First-principles data

| Formula | Symmetry | Method | Result |
|---|---|---|---|
| Ac2N2Te | C2/c | r2SCAN + spin-orbit coupling | valence-band spin splitting Δv 0.00 meV; valence-band spin-splitting coefficient α 0.00 eV Å; conduction-band spin splitting 0.00 meV; spin-splitting strength α in the conduction band 0.00 eV Å |
| GeSiO4 | I-4 | r2SCAN shifted to the HSE06 gap | n(E ⊥ c) at 589 nm 1.54; n (E ∥ c, λ = 589 nm) 1.53 |